Calculated properties

1. Ge2Si7C3 (Cm): r²SCAN-L density of states within about 0.4 eV of the Fermi level 0.097 states/eV per atom